First-principles data

r2SCANh gives rhombohedral LiNbO3 in R3c, No. 161 a net magnetization of 0.00 μ_B/atom.
DFT-r2SCAN predicts that tetragonal Sr2La2Fe4O11 in P4/mmm, No. 123 has a theoretical density of 5.92 g cm⁻³, an energy above the lowest-energy combination of other phases of 34 meV per atom and a cohesive energy (E_coh) of 5.79 eV/atom.
rev-vdW-DF2 gives orthorhombic Cs2Se in Cmce, No. 64 an average volume per atom of 47.7 A^3/atom.
DFT-r2SCAN predicts that Hf2WC3 in P-3m1 has a formation energy of -0.70 eV/atom.